According to MACE-MPA-0 (machine-learned potential), Fe3Co (Immm, no. 71) (+1.5% equibiaxial strain in (010)) has an E(ε) − E(0) of 6.544 meV per atom and a mean in-plane stress σ∥ (positive = tensile) of 5.753 GPa.

At the DFT-PBEsol level, ZrAl3-type Pd3In (I4/mmm, no. 139) (+0.5% equibiaxial strain in (001)) shows an E(ε) − E(0) of 0.268 meV per atom and a mean in-plane stress σ∥ (positive = tensile) of 0.578 GPa.

At the MACE-MPA-0+D3(BJ) (machine-learned potential) level, willemite-II Si3N4 (+1.5% biaxial (001) strain at constant perpendicular cell length) shows an E(ε) − E(0) of 7.781 meV per atom and a mean in-plane stress σ∥ (positive = tensile) of 8.479 GPa.

At the DFT-PBEsol level, In3GaSb4 (I-42m, no. 121) (-2% [110] uniaxial strain) shows an E(ε) − E(0) of 2.528 meV per atom and a uniaxial tensile stress (negative in compression) of -1.249 GPa.

At the SevenNet-l3i5 (machine-learned potential) level, TiPdAu (I4mm, no. 107) (under uniaxial strain of -3% in the [110] direction, other dimensions fixed) shows an E(ε) − E(0) of 11.77 meV per atom and a uniaxial tensile stress (negative in compression) of -8.140 GPa.

According to rigid-ion Morse (force field), Sr5CaO6 (C2/m) (-3% biaxial strain in the (010) plane) has an E(ε) − E(0) of 14.80 meV per atom and a mean in-plane stress σ∥ (positive = tensile) of -5.020 GPa.

According to DFT-r2SCAN, SnGe11 (C222) (-1.5% biaxial strain in the (010) plane) has an E(ε) − E(0) of 4.826 meV per atom and a mean in-plane stress σ∥ (positive = tensile) of -2.126 GPa.

According to PET-OMat-S (machine-learned potential), IrNi4CuAl4 (Cm) (+1.5% biaxial strain in the (100) plane) has an E(ε) − E(0) of 4.268 meV per atom and a mean in-plane stress σ∥ (positive = tensile) of 3.557 GPa.

According to DFT-PBEsol, stannite-type Cu2CdSnTe4 (+2.4% equibiaxial strain in (110)) has an E(ε) − E(0) of 8.721 meV per atom and a mean in-plane stress σ∥ (positive = tensile) of 2.042 GPa.

According to MACE-MPA-0 (machine-learned potential), Cs2CuAuCl2Br4 (I4/mmm, no. 139) (under uniaxial strain of -3% in the [100] direction, other dimensions fixed) has an E(ε) − E(0) of 2.083 meV per atom and a uniaxial tensile stress (negative in compression) of -0.668 GPa.

According to DFT-PBEsol, anti-rutile Ti2N (-2.4% equibiaxial strain in (100)) has an E(ε) − E(0) of 14.93 meV per atom and a mean in-plane stress σ∥ (positive = tensile) of -8.260 GPa.

At the MACE-MPA-0 (machine-learned potential) level, cubic perovskite KMnCl3 (-3% equibiaxial strain in (111)) shows an E(ε) − E(0) of 9.550 meV per atom and a mean in-plane stress σ∥ (positive = tensile) of -2.023 GPa.

At the DFT-PBEsol level, Sr4CrFeO6 (C2/m) (+1.6% uniaxial strain along [001]) (remark: doubtful) shows an E(ε) − E(0) of 1.832 meV per atom and a uniaxial tensile stress (negative in compression) of 2.019 GPa.

At the DFT-r2SCAN level, Cu2HgGeSe2Te2 (Amm2, no. 38) (under uniaxial strain of +3.6% in the [100] direction, other dimensions fixed) shows an E(ε) − E(0) of 8.810 meV per atom and a uniaxial tensile stress (negative in compression) of 3.074 GPa.

According to SevenNet-l3i5 (machine-learned potential), MnFe3Pd3Ni (Pmm2, no. 25) (+2.4% equibiaxial strain in (001)) has an E(ε) − E(0) of 13.46 meV per atom and a mean in-plane stress σ∥ (positive = tensile) of 6.819 GPa.

According to mBEEF, Bi8Te3 (R-3m) (-1% biaxial strain in the (0001) plane) has an E(ε) − E(0) of 1.554 meV per atom and a mean in-plane stress σ∥ (positive = tensile) of -0.736 GPa.

According to rev-vdW-DF2, Sn2As2Te5 (P-3m1) (-1.5% biaxial strain in the (0001) plane) has an E(ε) − E(0) of 3.131 meV per atom and a mean in-plane stress σ∥ (positive = tensile) of -1.131 GPa.

According to DFT-r2SCAN, Sr3MoO6 (P2_1/c, no. 14) (+1% equibiaxial strain in (100)) has an E(ε) − E(0) of 1.330 meV per atom and a mean in-plane stress σ∥ (positive = tensile) of 1.621 GPa.

According to Stillinger-Weber (force field), Cd3Zn5S6Te2 (P3m1, no. 156) (-1.6% equibiaxial strain in (0001)) has an E(ε) − E(0) of 7.181 meV per atom and a mean in-plane stress σ∥ (positive = tensile) of -3.107 GPa.

According to DFT-PBEsol, Ga4AlSb5 (Cm, no. 8) (+1.6% biaxial (11-20) strain at constant perpendicular cell length) has an E(ε) − E(0) of 5.214 meV per atom and a mean in-plane stress σ∥ (positive = tensile) of 1.855 GPa.

According to MACE-MPA-0 (machine-learned potential), thortveitite-type In2Si2O7 (-3% equibiaxial strain in (010)) has an E(ε) − E(0) of 16.56 meV per atom and a mean in-plane stress σ∥ (positive = tensile) of -7.173 GPa.

According to PET-OMat-S (machine-learned potential), Ti2W5 (Fmmm, no. 69) (-1.5% equibiaxial strain in (001)) has an E(ε) − E(0) of 8.442 meV per atom and a mean in-plane stress σ∥ (positive = tensile) of -5.778 GPa.

At the TPSS level, L10 TiIr (-1.6% [001] uniaxial strain) (remark: doubtful) shows an E(ε) − E(0) of 3.375 meV per atom.

According to PET-OMAD-S (machine-learned potential), Pb4SnS4Te (I4mm, no. 107) (-0.5% [100] uniaxial strain) has an E(ε) − E(0) of 0.090 meV per atom and a uniaxial tensile stress (negative in compression) of -0.207 GPa.